Mg-Ga compound Mg₂Ga (space group P6₃/mmc), (0001) facet, slab thickness = 14.4 Å by DFT-HSE06 (remark: doubtful) → work function Φ 3.8 eV
Hg2ZnSTe2 (space group I-4m2), (100) surface, 10.9 Å film by mBEEF → valence band maximum below the vacuum level 5.4 eV
Sc3AlO6 (space group C2/m), Y substituting for Sc (5-fold site), 1 in 12 by DFT-HSE06 → substitution energy -0.4 eV
delafossite silver indium oxide, W_{Ag} center, 1 of 7 replaced by AM05 (remark: doubtful: the moment doesn't fit the electron count, so bands are partly filled on this k-mesh) → total spin magnetic moment of the cell 1.591 Bohr magnetons, maximum local spin moment 1.132 Bohr magnetons
In₄Al₄P₃As₅ (space group Cm), As_{Al}⁰ center (next to 1 As and 3 P), periodic cell with 32 atoms by r²SCAN0 → calculated largest spacing between adjacent energy levels near the Fermi level 1.395 eV, calculated ε(lowest unoccupied) − ε(highest occupied) 1.395 eV
iron(III) phosphate (space group P1̄), V_{Fe}⁰ center, 36-atom supercell, elemental reference states by r²SCAN+rVV10 (remark: doubtful: it includes the strain energy of another functional's geometry) → energy of formation 9.2 eV
cesium palladium antimonide Cs₂PdSb₂ (space group Cmcm), (010) facet, slab thickness = 7.5 Å by PET-OMat-S (machine-learned potential) → surface energy 0.1 J m⁻²
W₂Mo₃S₉Se, Se_{S}⁰ center (site 1 of 9) in a sheet, 30-atom supercell, elemental reference states by r²SCAN+SOC (remark: doubtful: it includes the strain energy of another functional's geometry) → energy of formation 0.4 eV